Simulation summary

DFT-PBEsol run on Ni2Al in No. 62 finished: electronic DOS in a window of about ±0.4 eV centered on the Fermi energy = 0.615 states/eV per atom
DFT-PBEsol run on ScAgIn2 in No. 221 finished: formation enthalpy = -0.25 eV per atom
PET-MAD-S 1.6 (machine-learned potential) run on Sr6SnSiNF in No. 216 finished: Hill shear modulus = 31.51 GPa, VRH Young's modulus = 75.17 GPa, second-order elastic constant C11 = 78.32 GPa, second-order elastic constant C12 = 22.02 GPa, second-order elastic constant C44 = 33.97 GPa, Poisson's ratio (Voigt–Reuss–Hill average) = 0.193
DFT-PBEsol run on CsRbAg2Br6 in P4/mmm, P4/mmm order with 67% unlike pairs finished: crystallographic density D_x = 5.032 g cm⁻³, mean nearest-neighbour (NN) spacing = 2.877 Å